Simulation summary

La5V2O12 (C2, No. 5)
functional: r2SCAN+U
first moment of the normalized lanthanum partial phonon density of states: 140 cm⁻¹
first moment of the normalized vanadium partial phonon density of states: 328 cm⁻¹
first moment of the normalized oxygen partial phonon density of states: 382 cm⁻¹

FeB-type YPt
functional: r²SCAN
vibrational Helmholtz free energy at 50 K: 20 meV per atom
vibrational Helmholtz free energy at 100 K: 13 meV per atom
vibrational Helmholtz free energy at 200 K: -14 meV per atom
vibrational Helmholtz free energy at 298 K: -53 meV per atom
vibrational Helmholtz free energy at 600 K: -216 meV per atom
vibrational Helmholtz free energy at 1000 K: -492 meV per atom

In2(CN2)3 (R-3c), holes
functional: r2SCAN + spin-orbit coupling
Seebeck coefficient α for a doping density of 1e+18/cm³ at 900 K: 815 μV K⁻¹
Seebeck coefficient α for a doping density of 1e+19/cm³ at 900 K: 617 μV K⁻¹
Seebeck coefficient α for a doping density of 1e+20/cm³ at 900 K: 418 μV K⁻¹
Seebeck coefficient α for a doping density of 1e+21/cm³ at 900 K: 220 μV K⁻¹

BaAsF5 (P-1)
functional: r²SCAN
clamped-ion dielectric permittivity ε(∞): 2.47
phonon contribution to the static permittivity: 8.42
refractive index: 1.57
Δn: 0.082
reflectance in the transparent region below the gap: 0.049
optical polarizability: 8.74 Å³ per formula unit

HgP2 (R3m)
functional: r²SCAN
phonon-induced slope of Eg(T) at 300 K without thermal expansion: -0.61 meV/K
band gap ZPR at fixed lattice parameters: -62 meV
fixed-lattice el-ph ΔEg(300 K) including ZPR: -214 meV

BaMgB2O5 (P21/c, No. 14)
functional: r²SCAN
u_rms(B) along a at 298 K: 0.101 angstrom
u_rms(B) along b at 298 K: 0.078 angstrom
root-mean-square displacement of boron along the c axis at 298 K: 0.077 angstrom
u_rms(O) along a at 298 K: 0.128 angstrom
u_rms(O) along b at 298 K: 0.087 angstrom
root-mean-square displacement of oxygen along the c axis at 298 K: 0.091 angstrom

BaCO3 (R3m, No. 160)
functional: r²SCAN
frequency of the strongest IR mode: 1412 cm⁻¹
infrared intensity IIR of the strongest IR-active phonon: 2855 km/mol
total IR intensity: 3506 km/mol
wavenumber of the highest-lying longitudinal polar phonon: 1525 cm⁻¹

Y2TiMoO8 (I-4, No. 82)
functional: r²SCAN
remark: signs depend on the cell's orientation
Pockels coefficient r41: -3.87 pm/V
Pockels coefficient r63: -2.64 pm/V
Pockels coefficient r13: -1.64 pm/V
Pockels coefficient r51: -1.09 pm/V